Computed values

At the PBE level, W₅HfCN₅ [P3m1] (remark: doubtful: it includes the strain energy of another functional's geometry) shows a formation energy per atom of -0.05 eV atom⁻¹.
According to PBE+D3(BJ), ordered VS₁.₅Se₀.₅ [P3m1] (in the unit cell of Hf₂S₃Se) has a net spin moment of 0.35 Bohr magnetons per atom.
At the PBE level, cotunnite-type SrH2 [Pnma] (-1.2% biaxial strain in the (001) plane) shows a total (electronic + ionic) dielectric constant of 10.4.
According to HSE06@PBE, CdZn₅O₆ [P3m1] has a calculated Eg of 1.72 eV.
At the r2SCAN level, SnSi₂CGe₂ [Cm] (under biaxial strain of -1.2% in the (001) plane) shows a first-shell Si bond distance (max.) of 2.052 Å and a strain perpendicular to the (001) plane of 0.855 %.
At the HSE06@PBE level, LaAgOS [P4/nmm] shows a calculated direct gap Eg,dir of 2.513 eV.
At the revPBE level, YNbO₄ [P2₁/c] ([001] axis strained by +2.4%, remaining dimensions unchanged) (remark: doubtful: the differences between the cells may be largely numerical noise or rounding) shows a harmonic average of the effective mass of holes over crystal directions of 7.369 m_e.
At the B3LYP level, Sn₃ZnO₄ [Fmm2] (remark: doubtful: it includes the strain energy of another functional's geometry) shows an energy relative to the Pmm2 ordering with 35% unlike pairs of -2.076 meV per atom.
According to LDA, PbMnI₄ [R3̄m] (under biaxial strain of +1% in the (0001) plane) has a maximum atom-resolved spin moment of 4.774 μ_B.
At the vdW-DF-C09 level, Ba₃LaTaAl₃O₁₂ [Amm2] shows an average volume per atom of 12.1 Å^3/atom.
At the MACE-MPA-0 (machine-learned potential) level, NbW2 [Fmmm] (+0.8% biaxial strain in the (001) plane) shows a strain energy per atom of 3.000 meV per atom and a mean in-plane stress σ∥ (positive = tensile) of 3.526 GPa.
At the PBE level, L12 HfRh₃ shows a K0 of 218 GPa.
According to PW91, SbAl₃N₄ [P4̄3m] has a mean density of states in a window of roughly ±0.2 eV centred on EF of 0.342 states/eV per atom.
At the rev-vdW-DF2 level, an isolated sheet of SiP (in the unit cell of GeP) shows a calculated direct gap Eg,dir of 1.742 eV.
At the PBE level, Sc₃InYN₅ [R3m] shows a formation energy per atom of -1.39 eV atom⁻¹.
According to LDA, TlBiS₂ [P6₃/mmc] (remark: doubtful: the gap is so narrow that the bands may be crossed or inverted) has a calculated direct gap Eg,dir of 0.143 eV. Measurements on TlBiS2 (R-3m) find a band gap of 0.4 eV.
According to PBE, LaBiGa₂O₆ [P4/mmm] (3 GPa) (remark: doubtful) has an electron effective mass of 0.43 m_e.
According to PBEsol, ReMoO₆ [P6/mmm] (under biaxial strain of +1% in the (101̄0) plane) has a unit cell dimension c of 7.641 Å, a density ρ of 5.224 g cm⁻³, a mean nearest-neighbor separation of 1.890 Å, a min. Re–1NN distance of 1.882 Å, a first-shell Re bond distance (max.) of 1.908 Å and a strain perpendicular to the (101̄0) plane of -0.330 %.
At the AM05 level, RuRh [C2] (16 GPa) shows a mean density of states in a window of roughly ±0.2 eV centred on EF of 0.845 states/eV per atom.
At the LAK level, Co₂NiSi₆ [I4/mmm] shows a mean density of states in a window of roughly ±0.2 eV centred on EF of 0.227 states/eV per atom.
At the PBEsol level, ordered Ta₀.₅Nb₀.₅S₄ [P422] (remark: without LO-TO splitting) shows a highest phonon wavenumber at q = 0 (without LO–TO splitting) of 385 cm⁻¹.
According to WC, fluorite HfO₂ (remark: doubtful: it includes the strain energy of another functional's geometry) has a formation energy per atom of -3.58 eV atom⁻¹. Experimentally, HfO2 (monoclinic, P21/c) has a formation enthalpy of -1144.7 kJ/mol (298 K).
At the PET-MAD-S 1.6 (machine-learned potential) level, Tl₂TeCl₆ [Fm3̄m] (uniaxial [001] strain of -2%) shows a strain energy per atom of 0.598 meV per atom and a uniaxial tensile stress (negative in compression) of -0.313 GPa.
According to PBEsol, Sr₂TiSnO₆ [P4/mmm] has a calculated Eg of 1.86 eV.